| formula | symmetry | theory | result |
|---|---|---|---|
| MgPd3Au4 | C222 | DFT (r2SCAN) | absorptive part of the interband relative permittivity at 3 eV 9.8; absorptive part of the interband relative permittivity at 5 eV 5.0 |
| PdAsSe | #198 | DFT (r2SCAN) | absorptive part of the interband relative permittivity at 0.5 eV 68; absorptive part of the interband relative permittivity at 0.75 eV 45; absorptive part of the interband relative permittivity at 1 eV 12; absorptive part of the interband relative permittivity at 1.25 eV 18; absorptive part of the interband relative permittivity at 1.5 eV 19; absorptive part of the interband relative permittivity at 2 eV 14 |
| TiNb₂Ir₅ | #55 | DFT (r2SCAN) | absorptive part of the interband relative permittivity at 3 eV 30; absorptive part of the interband relative permittivity at 5 eV 14 |
| Ti₂CP | #194 | DFT (r2SCAN) | absorptive part of the interband relative permittivity at 0.5 eV 19; absorptive part of the interband relative permittivity at 0.75 eV 14; absorptive part of the interband relative permittivity at 1 eV 14; absorptive part of the interband relative permittivity at 1.25 eV 16; absorptive part of the interband relative permittivity at 1.5 eV 18; absorptive part of the interband relative permittivity at 2 eV 18 |
| Nb₆WPt | #139 | DFT (r2SCAN) | absorptive part of the interband relative permittivity at 0.5 eV 123; absorptive part of the interband relative permittivity at 0.75 eV 84; absorptive part of the interband relative permittivity at 1 eV 65; absorptive part of the interband relative permittivity at 1.25 eV 50; absorptive part of the interband relative permittivity at 1.5 eV 40; absorptive part of the interband relative permittivity at 2 eV 30 |
| NbMnB | #189 | DFT (r2SCAN) | absorptive part of the interband relative permittivity at 3 eV 35; absorptive part of the interband relative permittivity at 5 eV 13 |
| Ti₃AuC | #221 | DFT (r2SCAN) | absorptive part of the interband relative permittivity at 0.5 eV 12; absorptive part of the interband relative permittivity at 0.75 eV 12; absorptive part of the interband relative permittivity at 1 eV 24; absorptive part of the interband relative permittivity at 1.25 eV 24; absorptive part of the interband relative permittivity at 1.5 eV 18; absorptive part of the interband relative permittivity at 2 eV 31 |
| La₂Zn₁₇ | #166 | DFT (r2SCAN) | absorptive part of the interband relative permittivity at 0.5 eV 81; absorptive part of the interband relative permittivity at 0.75 eV 60; absorptive part of the interband relative permittivity at 1 eV 46; absorptive part of the interband relative permittivity at 1.25 eV 40; absorptive part of the interband relative permittivity at 1.5 eV 39; absorptive part of the interband relative permittivity at 2 eV 37 |
| Ti6FeTe2 | P-62m | DFT (r2SCAN) | absorptive part of the interband relative permittivity at 0.5 eV 42; absorptive part of the interband relative permittivity at 0.75 eV 43; absorptive part of the interband relative permittivity at 1 eV 37; absorptive part of the interband relative permittivity at 1.25 eV 34; absorptive part of the interband relative permittivity at 1.5 eV 29; absorptive part of the interband relative permittivity at 2 eV 22 |
| Ni2Sb3As | Pm | DFT (r2SCAN) | absorptive part of the interband relative permittivity at 3 eV 20; absorptive part of the interband relative permittivity at 5 eV 6.9 |
| C15 HfFe₂ | - | DFT (r2SCAN) | absorptive part of the interband relative permittivity at 0.5 eV 17; absorptive part of the interband relative permittivity at 0.75 eV 32; absorptive part of the interband relative permittivity at 1 eV 37; absorptive part of the interband relative permittivity at 1.25 eV 32; absorptive part of the interband relative permittivity at 1.5 eV 33; absorptive part of the interband relative permittivity at 2 eV 31 |
| Y2ScGa9 | P4/mmm | DFT (r2SCAN) | absorptive part of the interband relative permittivity at 3 eV 14; absorptive part of the interband relative permittivity at 5 eV 7.6 |
| Mg₇IrPt₂ | #156 | DFT (r2SCAN) | absorptive part of the interband relative permittivity at 3 eV 7.8; absorptive part of the interband relative permittivity at 5 eV 2.6 |
| Li₄Pd₃Si | #155 | DFT (r2SCAN) | absorptive part of the interband relative permittivity at 0.5 eV 67; absorptive part of the interband relative permittivity at 0.75 eV 55; absorptive part of the interband relative permittivity at 1 eV 32; absorptive part of the interband relative permittivity at 1.25 eV 23; absorptive part of the interband relative permittivity at 1.5 eV 16; absorptive part of the interband relative permittivity at 2 eV 13 |
| Y₂Ga₉Al | #123 | DFT (r2SCAN) | absorptive part of the interband relative permittivity at 0.5 eV 174; absorptive part of the interband relative permittivity at 0.75 eV 97; absorptive part of the interband relative permittivity at 1 eV 80; absorptive part of the interband relative permittivity at 1.25 eV 61; absorptive part of the interband relative permittivity at 1.5 eV 55; absorptive part of the interband relative permittivity at 2 eV 33 |
| Ta5VFe4 | P4/mmm | DFT (r2SCAN) | absorptive part of the interband relative permittivity at 0.5 eV 84; absorptive part of the interband relative permittivity at 0.75 eV 52; absorptive part of the interband relative permittivity at 1 eV 40; absorptive part of the interband relative permittivity at 1.25 eV 33; absorptive part of the interband relative permittivity at 1.5 eV 28; absorptive part of the interband relative permittivity at 2 eV 25 |